formula	symmetry	functional	bulk elastic modulus [GPa]
InPdZr	No. 194	SevenNet-l3i5 (machine-learned potential)	112